Calculated properties

IrMo (P-6m2)
functional: r²SCAN
remark: without LO-TO splitting
highest Γ-point phonon frequency: 192 cm-1

FrPtH2 (Cmcm)
functional: HSEsol
remark: doubtful: the k-mesh, or the interpolation on it, may be too coarse
electronic DOS in a window of about ±0.2 eV centered on the Fermi energy: 0.155 states/eV per atom

Sn2O3 (C2/m)
functional: LDA
formation energy: -1.75 eV/atom

Zr<sub>4</sub>SiC<sub>2</sub>Sb (P-6m2)
functional: MACE-MPA-0 (machine-learned potential)
Hill-averaged shear modulus G<sub>H</sub>: 81.54 GPa
E<sub>Hill</sub>: 207.6 GPa
elastic stiffness coefficient c<sub>11</sub>: 244.7 GPa
elastic stiffness coefficient c<sub>12</sub>: 96.56 GPa
elastic stiffness coefficient c<sub>13</sub>: 108.6 GPa
elastic stiffness coefficient c<sub>33</sub>: 255.9 GPa

In<sub>6</sub>P<sub>3</sub>As<sub>2</sub>Sb (P-4m2)
functional: PET-MAD-S 1.6 (machine-learned potential)
remark: without LO-TO splitting
highest Γ-point phonon frequency: 314 cm-1

RhYC<sub>2</sub> (Amm2)
functional: PET-MAD-S 1.6 (machine-learned potential)
lowest optical phonon frequency at Γ (imaginary shown as negative): 167.3 cm-1

YLuHgO2 (I4mm), on the lattice of YLuAgO2
functional: HSE06
electronic DOS in a window of about ±0.2 eV centered on the Fermi energy: 0.172 states/eV per atom

BaIrF6 (R-3m)
functional: LDA
electronic DOS in a window of about ±0.2 eV centered on the Fermi energy: 0.963 states/eV per atom
spin polarisation near the Fermi level: -91.91 %
largest atomic spin magnetic moment: 0.676 Bohr magnetons